Within r²SCAN+SOC, Pd8Te [I4/mmm] is found to have a density of states within about 0.2 eV of the Fermi level of 0.971 states/eV per atom.

The (101) surface of CaPt2GaSn [P4/nmm] (7.9 Å film) was studied in r²SCAN+SOC, where its density of states within about 0.2 eV of the Fermi level equals 0.457 states/eV per atom.

Within HSEsol+SOC, a (001) slab of MgScNi (thickness: approx. 8 Å, indexing: ordered cell, substitution: Zn for outermost Mg) is found to have a density of states within about 0.2 eV of the Fermi level of 0.659 states/eV per atom.

Within WC, Co2CuAl3 [P4/mmm, tetragonal] is found to have a density of states within about 0.2 eV of the Fermi level of 0.397 states/eV per atom.